Simulation summary

| crystal | space group | method | remark | mixing enthalpy with respect to Imm2 Pb₄SnS₃Se₂ and Imm2 Pb₄SnS₃Te₂ [meV/atom] |
|---|---|---|---|---|
| SnPb₄S₃TeSe | Imm2 | LDA | doubtful: the cell and its end members may not have kept one structure | 1.696 |